compound & system & theory & remark & minimum energy thermochemically required for the reaction at 0 K [eV] \\
\hline
gas-phase EI fragmentation pathway PHCl2 + e⁻ → PHCl + Cl⁺ + 2e⁻ & - & ωB97M-V//ωB97X-D3(BJ) & not checked against measurements & 16.37 \\
production of O2CH⁻ plus Mo(O2CH) by dissociative attachment of a free electron to vapor-phase Mo(O2CH)2 & - & ωB97M-V//ωB97X-D3(BJ) & not checked against measurements & 2.00 \\
the gas-phase dissociative ionization e⁻ + InMe(NMe3) → In(NMe3)⁺ + CH3 + 2 e⁻ & - & PBE0-D3(BJ)//ωB97X-D3(BJ) & not checked against measurements & 6.97 \\
gas-phase dissociative ionization e⁻ + MoMeCl4 → MoMeCl3⁺ + Cl + 2 e⁻ & - & B2GP-PLYP-D3(BJ)//ωB97X-D3(BJ) & not checked against measurements & 10.52 \\
dissociative electron ionisation of an isolated RuCl2Br2 molecule into RuClBr2⁺, atomic chlorine and 2 outgoing electrons & - & r2SCAN-D4//ωB97X-D3(BJ) & not checked against measurements; a ground state's spin is unsure & 11.59 \\
gas-phase dissociative ionization e⁻ + GaH(OMe) → GaH + OCH3⁺ (rearranged) + 2 e⁻ & - & B2GP-PLYP-D3(BJ)//ωB97X-D3(BJ) & not checked against measurements & 9.59 \\
gas-phase dissociative ionization e⁻ + MoMeCl5 → MoMeCl4⁺ (rearranged) + Cl + 2 e⁻ & - & PBE0-D3(BJ)//ωB97X-D3(BJ) & not checked against measurements & 9.31 \\
gas-phase dissociative electron attachment e⁻ + Si(tBu)F3 → SiF3 + tBu⁻ & - & ωB97M-V//ωB97X-D3(BJ) & not checked against measurements & 4.13 \\
I⁻ production by DEA to gas-phase TaI5 with TaI4 as the neutral fragment & - & r2SCAN-D4//ωB97X-D3(BJ) & not checked against measurements & -1.02 \\
reaction Ni(CO)3(NH3)(g) + e⁻ → Ni(CO)2(NH3)(g) + CO⁺(g) + 2e⁻ & - & PBE0-D3(BJ)//ωB97X-D3(BJ) & not checked against measurements & 15.11 \\
Cl⁻ production by DEA to gas-phase SiCl(NH2)3 with Si(NH2)3 as the neutral fragment & - & B2GP-PLYP-D3(BJ)//ωB97X-D3(BJ) & not checked against measurements & 1.54 \\
gas-phase dissociative ionization e⁻ + Ru(allyl)(CO)2 → Ru(CO)2 + allyl⁺ + 2 e⁻ & - & PBE0-D3(BJ)//ωB97X-D3(BJ) & not checked against measurements & 11.33 \\
gas-phase dissociative electron attachment e⁻ + Nb(NtBu)(OH)2 → Nb(OH)2⁻ + NtBu & - & PBE0-D3(BJ)//ωB97X-D3(BJ) & not checked against measurements & 4.73 \\
ionizing electron–Sc(OH)2 collision in the gas phase that yields the Sc(OH) cation, a neutral OH fragment and 2 free electrons & - & r2SCAN-D4//ωB97X-D3(BJ) & not checked against measurements & 11.34 \\
dissociative attachment process e + CF3SO3H → H + CF3SO3⁻ in the gas phase & parent molecule: trifluoromethanesulfonic acid & PBE0-D3(BJ)//ωB97X-D3(BJ) & not checked against measurements & -0.62 \\
gas-phase dissociative ionization e⁻ + BMe(NH2) → B(NH2)⁺ + CH3 + 2 e⁻ & - & r2SCAN-D4//ωB97X-D3(BJ) & not checked against measurements & 11.77 \\